crystal  symmetry  system  functional  remark  result
gas-phase reaction SiI3CH2CHCH2 → CH2CHCH2 + SiI3  -  -  a collision-limit estimate on ωB97M-V//PBE0-D3(BJ) with Lindemann falloff  not checked against measurements  log10 of an upper bound on the rate constant in s⁻¹ (300 °C, in 100 Pa of N2) -7.6
gallium(III) phosphide (GaP)  -  C-on-P substitution (C_P), at the chemical-potential limit giving the lowest formation energy, Δμ(C) = 0 eV, Δμ(P) = -1.05 eV (elemental references)  r²SCAN with HSE06 band edges + a hydrogenic model with r²SCAN's band mass  not checked against measurements  formation energy with Fermi level at valence band top (charge 0) 2.27 eV
4H-silicon carbide  P6₃mc  F-on-C substitution next to a C vacancy (F_C–V_C), 4H polytype, charge 0, spin 1/2, on the quasi-cubic site of C and the quasi-cubic site of C, about C1 symmetry, nucleus: Si with 4 C at 1.88 to 1.92 Å, 3.11 Å from the atom with the most spin  PBEsol on HSE06 geometries  the isotropic part lacks core polarization  isotropic ²⁹Si hyperfine coupling a -59.6 MHz; axial ²⁹Si hyperfine coupling b (A∥ = a + 2b) -1.53 MHz
H_i in low-density a-InGaZnO₄ (ρ = 5.24 g/cm³)  -  mean over samples  r²SCAN + transition-state theory  a learned potential made the glass; the activation energy is too high, to judge by measurements  log10 of the defect's diffusivity in cm²/s (at 100 °C, Fermi level at the conduction band minimum, with trapping at charge -1) -18.4; log10 of the defect's diffusivity in cm²/s (at 200 °C, Fermi level at the conduction band minimum, with trapping at charge -1) -14.9; log10 of the defect's diffusivity in cm²/s (at 300 °C, Fermi level at the conduction band minimum, with trapping at charge -1) -12.7; log10 of the defect's diffusivity in cm²/s (at 400 °C, Fermi level at the conduction band minimum, with trapping at charge -1) -11.1
an extra Ru atom in hydrogenated amorphous silicon carbide (SiC:H) with 42% H  -  charge 0, mean over cells' lowest sites  DFT (r2SCAN)  this method missed its lab check; the glass is a bond-switching model  distance from Ru to its nearest atom 1.59 Å
amorphous MoO₃ with an OH density of 4.1 nm⁻², as a model of native Mo oxide  -  reaction O-H* + MoO2Cl2 → O-MoO2Cl* + HCl at a full inhibitor layer of 3-hexyne (bound by hexyne + H* → C6H11*; 2.7 per nm²), less one molecule per cell,, supercell area 1.46 nm², p_gas = 10 Pa  transition-state theory on optB88-vdW//r²SCAN+rVV10  not checked against measurements; from a constrained structure, not a true saddle; one patch of a glass that a learned potential made; the products lie above the transition state; with estimated vibrations  log10 of the net rate per site in s⁻¹, ignoring competing reactions (250 °C) -0.5; log10 of the net rate per site in s⁻¹, ignoring competing reactions (400 °C) -0.6; log10 of the net rate per site in s⁻¹, ignoring competing reactions (550 °C) -0.6
breaking of the Si–O bond in the SiO₂ model compound Si(OSiH₃)F₂-OSiH₃ by ethanoic acid under aqueous conditions  -  with 3 extra explicit water molecules and 1 M etchant, via an associative route  LC-ωPBE-D3(BJ)/SMD//B3LYP-D4  this method missed its lab check; the change with temperature is unreliable  log10 of the Eyring rate per bond in s⁻¹ (80 °C, 1 mol/L of etchant) -1.0
HCOOH* decomposition to COOH* + H* over Ru(0001) in the presence of coadsorbed ethylcyclopentadienyl (EtCp) at 1.9 nm⁻²  -  cell cross-section 1.59 nm^2  optB88-vdW//rev-vdW-DF2  the same calculation in rev-vdW-DF2 missed its lab check on clean surfaces' barriers  activation barrier from the adsorbed reactant 0.43 eV; reverse activation barrier from the separately adsorbed products 1.12 eV
Al₀.₇₅Sc₀.₂₅N with 8.33% cation-site Ga doping in the layered-hexagonal (h-BN-type) phase, layers held planar  -  in-plane cell vectors of the wurtzite phase's (0001) plane scaled by -3% biaxial strain, one special quasi-random Al₃₂Sc₁₂Ga₄N₄₈ cell  HSE06 on r²SCAN+rVV10 geometries  this method missed its lab check  calculated band gap (counting any defect levels) 3.20 eV
the gas-phase dissociation GeH2(SiH3)⁻ → GeH(SiH3)⁻ + H  -  -  ωB97M-V//ωB97X-D3(BJ)  not checked against measurements  dissociation energy at 0 K 2.96 eV
(Sr, Ti)-codoped w-AlN with Sr on 4.17% and Ti on 4.17% of cation sites  -  no applied stress, one SQS realization with cell contents Al₄₄Sr₂Ti₂N₄₈, uniformly poled (one domain)  hybrid DFT (HSE06)  not checked against measurements  elastic constant C11 362 GPa; elastic constant C12 139 GPa; elastic constant C13 114 GPa; elastic constant C33 332 GPa; elastic constant C44 109 GPa
bixbyite indium(III) oxide  -  Re-on-In substitution (Re_In), lowest-energy structure taken separately for each charge  DD-r²SCAN  the supercell may bias an open shell's anisotropy; not checked against measurements  lowest principal value of the elastic dipole (positive if it expands the crystal) (charge +2, Fermi level at the valence band top) -3.9 eV; middle principal value of the elastic dipole (positive if it expands the crystal) (charge +2, Fermi level at the valence band top) -3.2 eV; highest principal value of the elastic dipole (positive if it expands the crystal) (charge +2, Fermi level at the valence band top) -3.2 eV
pristine Mo(110)  -  C atom (bonded to H, O and C, and to 2 Mo of the surface) of intact adsorbed MeCHO, θ = 0.89 nm⁻²  r²SCAN ΔSCF on r²SCAN+rVV10 geometries  not checked against measurements  core-level C 1s binding-energy shift (relative to C bonded to H, O and C in gaseous MeCHO, after adding the adsorbate-free surface's work function) -3.97 eV; initial-state part of the C 1s shift (relative to C bonded to H, O and C in gaseous MeCHO, after adding the adsorbate-free surface's work function) 0.40 eV; final-state (screening) part of the C 1s shift (relative to C bonded to H, O and C in gaseous MeCHO, after adding the adsorbate-free surface's work function) -4.37 eV
slab model of the orthorhombic Pca21 HfO₂ (001) surface (free-standing, 6 cation layers)  -  bulk P ∥ c, 1×2 cell, 2 × [OH⁻(ads) on the +P face, H⁺(ads) on the −P face] per 52 Å² cell  one-shot HSE06 on r²SCAN+rVV10 orbitals and geometries  not checked against measurements; sensitive to the arrangement of H; the k-mesh can miss a band edge  ionisation energy (polarization's positive face) 7.66 eV; ionisation energy (polarization's negative face) 6.58 eV; electron affinity (polarization's positive face) 2.40 eV; electron affinity (polarization's negative face) 1.32 eV; calculated band gap (counting any surface states) 5.26 eV
near-interface Ga dangling bond with three N back-bonds at Si₃N₄ on both polar faces of Al₀.₂₅Ga₀.₇₅N  -  0.6 Å inside Al₀.₂₅Ga₀.₇₅N from interface 1, where its (0001) metal face meets Si₃N₄  hybrid DFT (HSE06)  one site in one model; the defect moves or rebonds away from this site  net spin moment (charge state -1) 0.00 μB; length of the Ga atom's shortest bond, to N (charge state -1) 1.991 Å; intrinsic atomic orbital (IAO) charge of the Ga atom (charge state -1) 0.56 e
gaseous CoH2Cl  -  name: chlorodihydridocobalt  binary-encounter-Bethe (BEB) theory on Hartree-Fock orbitals with an ωB97M-V threshold  not checked against measurements; its ionization threshold is unsure; Hartree-Fock's electronic state may differ from DFT's; a ground state's spin is unsure; a species has a lower, rearranged form  peak total electron-impact ionization cross section 8.05 Å²; electron energy at the peak of the ionization cross section 72 eV
Ir(C₂H₄)F₅(ads) → IrF₅(ads) + C₂H₄(ads) on mixed-terminated (Al/Ir) IrAl(110)  -  -  RPBE//rev-vdW-DF2  this method puts whole depositions too far uphill  reaction energy (each species adsorbed separately) -0.96 eV
Ta(N(CH₃)₂)4 → Ta(N(CH₃)₂)3 + N(CH₃)₂ (all species adsorbed, Al₃Ta(110), Al termination)  -  -  harmonic transition-state theory on RPBE//rev-vdW-DF2  the barrier may be too low, as DFT didn't follow the whole path  log10 of the forward rate constant in s⁻¹ (200 °C) 8.1; log10 of the forward rate constant in s⁻¹ (300 °C) 9.0; log10 of the forward rate constant in s⁻¹ (400 °C) 9.6; log10 of the backward rate constant in s⁻¹ (300 °C, per site at unit coverages) -4.5
gaseous PtI2⁻  -  doublet, anion of: platinum diiodide  ωB97X-D3(BJ)  -  zero-point energy 0.027 eV
tetragonal (P42/nmc) Hf0.5Zr0.5O2 with Y on 6.25% of the cation sites and compensating vacancies on 1.56% of the O sites  -  clamped to the polar phase's (111) plane at -1% biaxial strain, in its own lowest orientation, one quasi-random Hf15Zr15Y2O63 cell  DFT (PBEsol)  not checked against measurements  shortest edge of the pseudocubic cell 5.082 Å; middle edge of the pseudocubic cell 5.087 Å; longest edge of the pseudocubic cell 5.151 Å
gallium(III) nitride (GaN)  -  Mo interstitial (Moᵢ)  hybrid DFT (HSE06)  -  distance from the Mo atom to its nearest neighbour, N (charge +4) 1.74 Å; distance from the Mo atom to its nearest neighbour, N (charge +3) 2.03 Å; distance from the Mo atom to its nearest neighbour, N (charge +2) 2.06 Å; distance from the Mo atom to its nearest neighbour, N (charge +1) 2.23 Å
*RuH(PF₃)₃ → *Ru(PF₃)₃ + *H on RuAl(100) (Al-terminated)  -  -  RPBE//rev-vdW-DF2  -  activation barrier from the adsorbed reactant 0.66 eV
hydroxylated α-quartz SiO₂(0001) (9.7 geminal OH/nm²)  -  Hf atom (in Cl3Hf; bonded to 3 Cl, and to 2 O of the surface) of the adsorbed product of the step O-H* + HfCl4 → O-HfCl3* + HCl, θ = 0.70 nm⁻²  r²SCAN ΔSCF on r²SCAN+rVV10 geometries  its lab check passed, but had no case like this; its calibration, in a metal, may not carry over; the product may have lower forms; less sure for a transition metal in a compound  core-level Hf 4f7/2 binding energy (from the vacuum level of the adsorbate-free surface, calibrated to one measured line) 23.13 eV
ligand detachment step on Al₃Ti(110) with Al termination (Ti(CH₃C(CH₂)CH₃)(CH₃)Cl₂* → Ti(CH₃)Cl₂* + CH₃C(CH₂)CH₃*)  -  -  RPBE//rev-vdW-DF2  the saddle is mainly another motion than the bond's breaking  activation barrier from the adsorbed reactant 0.75 eV